Neutral aluminum on the palladium site (next to 6 Al and 7 Pd) in orthorhombic Al3 Pd5 in Pbam, no. 55 (32-atom simulation cell, Al-rich chemical potentials) was studied in PBEsol, where its defect formation energy equals -0.33 eV.